Computed values

Bi$_{2}$SrBa$_{2}$ in P4/mbm, tetragonal / r2SCAN+rVV10 / 450 nm reflectance 41 % / 550 nm reflectance 38 % / 633 nm reflectance 36 % / 650 nm reflectance 35 %
Mg6Ga5Ge in Cmmm / r2SCAN / 450 nm reflectance 70 % / 550 nm reflectance 69 % / 633 nm reflectance 72 % / 650 nm reflectance 72 %